| crystal | symmetry | theory | E_form [eV atom⁻¹] |
|---|---|---|---|
| lanthanum hafnium cobalt silicide (LaHfCoSi) | Pmm2 | DFT-r2SCAN | -0.57 |
| barium cerium nitride (BaCeN₂) | P6₃/mmc | DFT-HSE06 | -1.02 |